DFT results

Compound & Space group & Case & Theory & Remark & Heat of formation [eV atom⁻¹] & observed \\
\hline
Co2Ag2Cu3 & Cm & - & GGA-PBEsol & - & 0.23 & - \\
tetragonal HfV$_2$WO$_{10}$ & P4 & - & r²SCAN & - & -2.72 & - \\
Pb4MgS5 & I4 & - & r²SCAN & - & -0.84 & - \\
tetragonal MnTe & P4$_2$/mnm & - & PET-OMat-S (machine-learned potential) & not the ground state & -0.06 & MnTe (hexagonal, P63/mmc): formation enthalpy = -109.2 kJ/mol (298 K) \\
Mg2ScO4 & I4/mmm & - & GGA-PBEsol & - & -2.29 & - \\
orthorhombic GaS & Pnnm & started as Pnnm & DFT-LDA & doubtful: it includes the strain energy of another functional's geometry & -0.67 & GaS (P63/mmc): formation enthalpy = -194.1 kJ/mol, or -1.006 eV/atom (298 K) \\
trigonal TiSn$_2$Pt$_2$Te$_{10}$ & P3m1 & - & mBEEF & doubtful: it includes the strain energy of another functional's geometry & -0.37 & - \\
trigonal KTlZn$_2$P$_2$ & P$\bar{3}$m1 & - & HSE & - & -0.31 & - \\
rhombohedral ordered La$_2$AgIn$_{0.5}$Ga$_{0.5}$ & R$\bar{3}$m & - & r²SCAN & - & -0.47 & - \\
orthorhombic CeAuOS & Cmme & - & SevenNet-0 (machine-learned potential) & - & -1.93 & - \\
orthorhombic Nb$_2$PtPd$_3$ & Pmm2 & - & HSE & doubtful: it includes the strain energy of another functional's geometry & -0.63 & - \\
hexagonal YZnIn & P6$_3$/mmc & - & r²SCAN & - & -0.56 & - \\
triclinic C$_{16}$H$_{48}$Ge$_4$Al$_2$P$_2$ & P$\bar{1}$ & - & SOGGA & doubtful: it includes the strain energy of another functional's geometry & -0.16 & - \\
tetragonal In$_2$Ag$_2$Sn$_3$ & I4/mmm & - & r²SCAN & - & 0.12 & - \\
rhombohedral Mg$_2$Ni$_3$As & R$\bar{3}$m & - & HSE & doubtful: it includes the strain energy of another functional's geometry & -0.44 & - \\
hexagonal TaNb$_2$MoS$_8$ & P$\bar{6}$m2 & - & MS1 & doubtful: it includes the strain energy of another functional's geometry & -0.96 & - \\
VNiCoGa & F-43m & - & N12 & - & -0.36 & - \\
rhombohedral RbPbBr$_3$ & R$\bar{3}$c & - & MACE-MPA-0 (machine-learned potential) & - & -1.43 & - \\
orthorhombic Mo$_3$VSe$_8$ & Pmm2 & - & r2SCAN+rVV10 & - & -0.76 & - \\
tetragonal Na$_2$La$_2$NCl$_5$ & I4/mmm & - & PET-OMat-S+D3(BJ) (machine-learned potential) & - & -1.90 & - \\
Co5Al & P-62m & - & MS-PBEl & doubtful: it includes the strain energy of another functional's geometry & -0.12 & - \\
tetragonal AuGaCl$_4$ & I$\bar{4}$ & - & HSE & - & -0.84 & - \\
trigonal Tl$_2$CrF$_6$ & P$\bar{3}$m1 & - & r²SCAN & - & -2.48 & - \\
tetragonal Hf$_2$Si & I4/mcm & - & OFR2 & doubtful: it includes the strain energy of another functional's geometry & -0.75 & formation enthalpy = -190 kJ/mol (298 K) \\
tetragonal Nb$_4$CrCuB$_4$ & P4/m & - & GGA-PBEsol & - & -0.64 & - \\
Nb2VCr2N5 & R3m & - & GGA-PBEsol & - & -0.93 & - \\
CsCoO2 & Fd-3m & - & HSE & doubtful: it includes the strain energy of another functional's geometry & -1.26 & - \\
monoclinic SnGe$_5$SeTe$_5$ & Pm & - & PET-OMat-S (machine-learned potential) & - & -0.15 & - \\
hexagonal WSiC$_2$ & P6$_3$mc & - & r²SCAN & - & 0.27 & - \\
orthorhombic Ga$_4$NP$_2$As & Pmm2 & - & r²SCAN & - & -0.35 & - \\
LiAg2TlSe2 & P-3m1 & - & HSE & - & -0.50 & - \\
monoclinic KMgCuTe$_2$ & P2/c & - & PBEsol+D3(BJ) & doubtful: it includes the strain energy of another functional's geometry & -0.55 & - \\